Simulation summary

Calculations on Al on Zr's site next to Ga on Zr's site in monoclinic ZrO2 (P21/c) (charge -1, spin 1/2, about C1 symmetry, nucleus: Zr with 7 O at 2.05 to 2.28 Å, 3.44 Å from the atom with the most spin) with PBEsol on HSE06 geometries (remark: this charge is never the stable one; the isotropic part lacks core polarization) yield a ⁹¹Zr dipolar hyperfine term T (A∥ = a_iso + 2T) of -0.33 MHz.